At the r2SCAN+rVV10 with HSE06 band edges level, the Va(Si) defect in Se2 Si1 [P2₁/c, no. 14] (4e (0.36, 0.2, 0.36), under optimal growth conditions for forming this defect) (remark: further charges may be stable) shows a formation energy with Fermi level at valence band top (charge +2) of 0.86 eV, a formation energy with Fermi level at valence band top (charge +1) of 1.40 eV, a formation energy with Fermi level at valence band top (charge 0) of 1.91 eV, a formation energy with Fermi level at valence band top (charge -1) of 3.52 eV, a formation energy with Fermi level at valence band top (charge -2) of 5.43 eV and a formation energy with Fermi level at valence band top (charge -3) of 8.97 eV.

At the DFT-r2SCAN level, the (010) surface of LaNb2N3 [Immm] (ending in LaNb2N3 over LaNb2N3) shows an outer atoms move out from slab middle (Nb) of -0.15 Å and an outer atoms move out from slab middle (La) of -0.13 Å.

According to DFT-r2SCAN, the (001) surface of La2Ti4O11 [C2/c] (ending in 2 O over LaTiO, from the bulk band edges) has an electron affinity of 2.85 eV.

At the r2SCAN with HSE06 band edges level, the La(Zn) defect in La2 O6 Pd1 Zn1 [P2₁/c, no. 14] (chemical potential limit: equilibrium with host decomposition phases) (remark: further charges may be stable) shows a formation energy with Fermi level at valence band top (charge +1) of 0.56 eV.

At the DFT-r2SCAN level, Cs1 F6 Ni2 [Fd3̄m, no. 227] shows a computed band gap of 0.00 eV.

According to DFT-r2SCAN, the (001) surface of CuCrHfS4 [Imma] (ending in Cu over Cr2S4 and, on the other side, ending in Hf2S4 over Cu) has a mean surface energy of 0.67 J/m², a filled surface states above valence top of 0.21 eV and a mean tensile surface stress averaged over directions of 0.2 N/m.

According to r2SCAN with HSE06 band edges, the Al(Ti) defect in rhombohedral BaTiO₃ has a unpaired electrons (charge +1) of 0.00, a unpaired electrons (charge 0) of 1 and a unpaired electrons (charge -1) of 0.00.

At the r2SCAN+rVV10 level, the (010) Cd1 Na2 Sb2 Yb1 surface [Pmc2₁, no. 26] (terminated by Na over Sb) shows a work function of 2.42 eV.

According to DFT-r2SCAN, the (010) surface of Cu2CdGeSe2S2 [Fmm2] (ending in half a plane of Cu over Se, from the bulk band edges) has an ionization energy of 5.35 eV.

According to r2SCAN+rVV10 with HSE06 band edges, the Sb(Se) defect in As1 In3 Se3 [Cm, no. 8] (2a (0.68, 0, 0.53)) (remark: further charges may be stable) has a transition level above valence band (0/-1) of 0.48 eV and a transition level below conduction band (0/-1) of 0.42 eV.

At the DD-RSH-CAM level, the P(Zn) defect in chalcopyrite ZnSiP₂ [I4̄2d, no. 122] shows a transition level above valence band (+3/+2) of 0.22 eV, a transition level below conduction band (+3/+2) of 1.81 eV, a transition level above valence band (+2/+1) of 0.58 eV, a transition level below conduction band (+2/+1) of 1.45 eV, a transition level above valence band (+1/0) of 1.39 eV and a transition level below conduction band (+1/0) of 0.64 eV.

According to DFT-r2SCAN, the neutral Va(Si) defect in Sr-åkermanite (Sr₂MgSi₂O₇) [P4̄2₁m, no. 113] (Si-rich growth conditions) has a defect formation energy of 12.65 eV.

According to r2SCAN+rVV10, the (100) Br3 Ca1 K1 surface [Pnma, no. 62] (terminated by 2 Br over K, from the bulk band edges) has an ionization energy of 7.61 eV.

At the DFT-HSE06 level, the (111) Al2 Ga1 N3 surface [Cm, no. 8] (terminated by Al₃N₃ over Ga₂AlN₃, from the bulk band edges) shows an electron affinity of 1.90 eV.

According to r2SCAN+rVV10, Au1 S6 Ta2 [C2/m, no. 12] has a layer spacing in the crystal of 5.89 Å and a shortest contact between layers of 3.45 Å.

At the DFT-r2SCAN level, the (110) surface of SrIr4B4 [P42/n] (ending in half a plane of Sr over B) shows a surface energy of 1.58 J/m2.

At the r2SCAN+rVV10 with HSE06 band edges level, the Tiᵢ defect in 2H-WSe₂ (remark: further charges may be stable) shows a unpaired electrons (charge +2) of 2 and a unpaired electrons (charge +1) of 3.

At the r2SCAN+rVV10 level, the (010) Sm(IO₃)₃·2H₂O surface [P1̄, no. 2] (terminated by half a layer of O over half a layer of H, O, 2 H, half a layer of O and IO, from the bulk band edges) (remark: 4f levels left out) shows an electron affinity of 3.87 eV.

According to r2SCAN on a learned potential's paths, magnesium vacancy migration in spinel Mg₂GeO₄ (ion charge: 2, path: the easiest) has a migration barrier of 0.79 eV.

According to r2SCAN+rVV10, BiPCl [C2/m] has an energy above hull of 0.0 meV/atom, a cohesive energy of 3.02 eV/atom, a density of 5.74 g/cm³ and a formation energy with spin-orbit coupling of -0.482 eV/atom.

According to r2SCAN with HSE06 band edges, the Hᵢ defect in Cs3 Li1 O16 Ti7 [P1, no. 1] has a zero phonon line (hole capture at charge 0) of 3.75 eV, a relaxation energy (hole capture at charge 0) of 0.89 eV, a mean phonon energy (hole capture at charge 0) of 85 meV, a lower bound on the Huang Rhys factor (hole capture at charge 0) of 10.5, a classical barrier to nonradiative capture (hole capture at charge 0) of 2.31 eV and an emission peak if radiative (hole capture at charge 0) of 2.86 eV.

According to r2SCAN with HSE06 band edges, the Tm(Dy) defect in Dy2 O1 S2 [P2₁/c, no. 14] (4e (0.08, 0.14, 0.32), under optimal growth conditions for forming this defect) has a formation energy with Fermi level at valence band top (charge +1) of 0.00 eV and a formation energy with Fermi level at valence band top (charge 0) of 0.09 eV.

According to r2SCAN+rVV10, the (0001) ilmenite TiSnO₃ surface (terminated by Sn over 3 O) has a cleavage energy of 16.9 meV/Å² and a tensile surface stress averaged over directions of 0.1 N/m.

According to r2SCAN+rVV10 with HSE06 band edges, the Oᵢ defect in Bi1 Cu1 O2 [P2₁/m, no. 11] (remark: further charges may be stable) has a unpaired electrons (charge 0) of 2, a unpaired electrons (charge -1) of 1 and a unpaired electrons (charge -2) of 0.00.

According to DFT-r2SCAN, the (100) Mg5 Zn1 surface [P4/mmm, no. 123] (terminated by 2 Mg (out of 3 Mg) over Mg₂Zn) has a work function of 3.69 eV.

At the r2SCAN+rVV10 level, the (101̄1) As2 Mg2 Sr1 surface [P3̄m1, no. 164] (terminated by Mg over As, from the bulk band edges) shows an electron affinity of 2.23 eV.

At the DFT-r2SCAN level, the (100) Ba1 O5 Si1 Zr1 surface [C2/c, no. 15] (terminated by O over O and BaZrSiO) shows an outer atoms move out from slab middle (O) of -0.17 Å.

According to r2SCAN+U, the (100) Mg1 Ni1 O2 surface [I4₁/amd, no. 141] (terminated by Mg1 Ni1 O2 over Mg1 Ni1 O2) has an outer atoms move out from slab middle (Mg) of -0.04 Å, an outer atoms move out from slab middle (Ni) of -0.03 Å and an outer atoms move out from slab middle (O) of 0.01 Å.

At the r2SCAN+rVV10 level, Ga1 In1 S2 Se1 [Cmc2₁, no. 36] shows an exfoliation energy of 17.1 meV/Å², an exfoliation energy of 41 meV/atom, a layer ionisation energy of 6.90 eV and a layer electron affinity of 4.41 eV.

At the DFT-r2SCAN level, Ni at infinite dilution in ordered Hf₀.₁₂₅Ti₀.₈₇₅N [Fm3̄m, no. 225] (remark: it replaces Hf; with a chemical potential of -2.08 eV for the replaced atom) shows a heat of solution from its element of 1.82 eV.

According to DD-RSH-CAM, the S(O) defect in Ag1 La1 O1 S1 [P4/nmm, no. 129] (remark: further charges may be stable; The perfect crystal gains by a distortion that a defect or a carrier set off in another calculation, so it is probably unstable at 0 K, and these numbers are for the undistorted form) has a transition level above valence band (+2/0) of 0.72 eV and a transition level below conduction band (+2/0) of 2.09 eV.

At the DFT-r2SCAN level, the (101̄) Ni1 P1 Zr2 surface [P2₁/m, no. 11] (terminated by NiP over 2 Zr) shows a tensile surface stress averaged over directions of 1.2 N/m.